Calculations on trigonal Nb3W2Mo4 (P-3m1) with GGA-PBEsol yield a lowest optical-branch frequency at the BZ center (negative for an imaginary mode) of 117.8 cm⁻¹, a basal-plane ρ_e-ph at 300 K of 4.832 micro-ohm cm, a ρ_ph(300 K) along c of 5.788 micro-ohm cm, an electron-phonon mass enhancement parameter λ of 0.237 and a mean free path of electrons at 300 K of 17.51 nm. With GGA-PBEsol, we obtain for Ni3In (Pm-3m) a lowest optical-branch frequency at the BZ center (negative for an imaginary mode) of 133.7 cm⁻¹. With PET-OMat-S+D3(BJ) (machine-learned potential), we obtain for triclinic PtGe3S4Se2Te2 (P1) a lowest optical-branch frequency at the BZ center (negative for an imaginary mode) of 62.05 cm⁻¹. Calculations on tetragonal Y2FeZnC (P4/mmm) (+2.4% uniaxial strain along [110]) with HSE12s yield a lowest optical-branch frequency at the BZ center (negative for an imaginary mode) of 69.00 cm⁻¹. With HISS+SOC, we obtain for NaBiHf2O6 (Imm2) (+1% uniaxial strain along [001]) a lowest optical-branch frequency at the BZ center (negative for an imaginary mode) of 53.57 cm⁻¹. With r²SCAN, we obtain for rhombohedral RhAl3S6 (R-3) (+1.6% uniaxial strain along [0001], other dimensions held) a lowest optical-branch frequency at the BZ center (negative for an imaginary mode) of 154.2 cm⁻¹, a mean clamped-ion dielectric constant of 9.619 and a static refractive index n(0) averaged over directions of 3.102. With r²SCAN, we obtain for tetragonal LiCu2BiS4 (I-42m) (-0.75% biaxial strain in the (001) plane) a lowest optical-branch frequency at the BZ center (negative for an imaginary mode) of 70.83 cm⁻¹. Calculations on NiAu3 (P4/mmm) (-4.5% biaxial strain in the (001) plane, other dimensions held) with GGA-PBEsol yield a lowest optical-branch frequency at the BZ center (negative for an imaginary mode) of 89.95 cm⁻¹. With SevenNet-l3i5 (machine-learned potential), we obtain for K3CuO2 (Ibam) a lowest optical-branch frequency at the BZ center (negative for an imaginary mode) of -30.87 cm⁻¹. With HSE12s, we obtain for NiAs-type AlP (P6_3/mmc) (at 4 GPa) a lowest optical-branch frequency at the BZ center (negative for an imaginary mode) of 203.4 cm⁻¹. Calculations on tetragonal Ca2Zn3S4Se (I-4m2) with MACE-MPA-0+D3(BJ) (machine-learned potential) yield a lowest optical-branch frequency at the BZ center (negative for an imaginary mode) of -33.75 cm⁻¹. Calculations on Ba4AgZn (P4/mmm) with PET-OMat-S (machine-learned potential) yield a lowest optical-branch frequency at the BZ center (negative for an imaginary mode) of 20.07 cm⁻¹.